Calculated properties

[r²SCAN ΔSCF on r²SCAN+rVV10 geometries] bare RuAl(110), surface Ru atom (bonded to 6 Al and 4 Ru, and to C and O of the adsorbate; 0.1 Å above the adsorbate-free surface's top heavy atom; one of 3 alike) beside intact adsorbed dicobalt hexacarbonyl tert-butylacetylene, coverage 1.00 per nm² (remark: its lab check passed, but had no case like this; at best metastable, as a reacted form is lower): binding energy offset of the ruthenium 3d5/2 photoemission peak from the substrate's own peak = 0.30 eV, Ru 3d5/2 initial-state shift vs. the substrate line = 0.36 eV, ΔBE_final(Ru 3d5/2) vs. substrate peak = -0.06 eV
[HSE] α-Al2O3 in R-3c, Ga on Al's site, charge -1, spin 1/2, about C3 symmetry, nucleus: O with 4 Al at 1.86 to 1.99 Å, 3.2 Å from the atom with the most spin, mean of 3 alike (remark: this charge is never the stable one): ¹⁷O HFC principal value Aii (lowest in magnitude) = -7.39 MHz, ¹⁷O A-tensor eigenvalue of intermediate magnitude = -7.42 MHz, ¹⁷O HFC principal value Aii (greatest in magnitude) = -9.19 MHz, core-polarisation term of the isotropic ¹⁷O HFCC = 0.10 MHz